First-principles data

cadmium ferrite in I41/amd, tetragonal, neutral point defect Va_Cd, 28 atoms/cell
functional: HSE06
computed width of the largest electronic gap close to EF: 1.840 eV
computed energy separation between the highest filled and lowest empty states: 0.000 eV
total spin magnetic moment of the cell: 0.000 Bohr magnetons
largest atomic spin magnetic moment: 4.114 Bohr magnetons
experiment: undoped CdFe2O4 (Fd-3m): band gap = 2.3 eV

V4Cr2Mn3 in P-3m1, trigonal, (11-20) facet, 8.0 Å thin film
functional: WC
electronic density of states near the Fermi level (within about 0.2 eV): 1.015 states/eV per atom